First-principles data

Ba2Sc2O5 (Pbam), S substituting for O (site 2 of 3), 1 in 20 by N12-SX -> calculated widest band gap in the vicinity of the Fermi level 3.729 eV, calculated occupied-unoccupied gap 3.729 eV
Si2SSe3 (Cm), Sb substituting for Si, 8.33% Sb by HSE06+D3(BJ) -> calculated widest band gap in the vicinity of the Fermi level 1.396 eV, calculated occupied-unoccupied gap 0.955 eV, total spin moment per cell 1 μB, max. atomic spin moment m_s 0.204 μB
ordered CaSn₀.₅Ge₀.₅Te₂ (P2/m), neutral point defect Te_Ge, 32-atom host supercell by DFT-PBEsol -> calculated widest band gap in the vicinity of the Fermi level 0.243 eV, calculated occupied-unoccupied gap 0.243 eV
AgLuCs₂Br₆ (Fm3̄m) by DFT-PBEsol -> calculated widest band gap in the vicinity of the Fermi level 2.795 eV, calculated occupied-unoccupied gap 2.795 eV